Crystal, Space group, Case, Functional, Remark, Result
monoclinic ordered Sr0.2Ca0.8O, "C2/m, No. 12", strontium vacancy, r²SCAN with HSE06 band edges, -, full width at half maximum of the emission band at 300 K for electron capture at charge -1 0.61 eV
tetragonal CdBeSi2P4, "I-4, No. 82", "silicon-site arsenic, Wyck. 2d, x/a = 0, y/b = 0.5, z/c = 0.75", r²SCAN with HSE06 band edges, -, "spectral width of the emission at T = 300 K (h⁺ capture, initial q = 0) 0.27 eV"
orthorhombic zinc silicon nitride, "Pna21, No. 33", zinc vacancy, r²SCAN with HSE06 band edges, further charges may be stable, full width at half maximum of the emission band at 300 K for electron capture at charge -1 0.58 eV
1T-PtS2, P-3m1, Mn on Pt's site, r²SCAN+rVV10 with HSE06 band edges, -, "spectral width of the emission at T = 300 K (h⁺ capture, initial q = -1) 0.21 eV"
α-TeO2, P41212, Sb on Te's site, DFT-HSE06, -, full width at half maximum of the emission band at 300 K for electron capture at charge 0 0.67 eV
Ba3In2P4, C2/c, Cr on In's site, r²SCAN+rVV10 with HSE06 band edges, -, "spectral width of the emission at T = 300 K (h⁺ capture, initial q = -1) 0.33 eV"
orthorhombic MgBa4Si2N6, "Fddd, No. 70", "nitrogen-site carbon, site (0.12, 0.51, 0.12), multiplicity 16, Wyckoff letter f", r²SCAN with HSE06 band edges, -, full width at half maximum of the emission band at 300 K for electron capture at charge 0 0.46 eV
4H-SiC, P63mc, "Cd on C's site, site 2b at 1/3 2/3 0.44", r²SCAN with HSE06 band edges, further charges may be stable, full width at half maximum of the emission band at 300 K for electron capture at charge +2 0.32 eV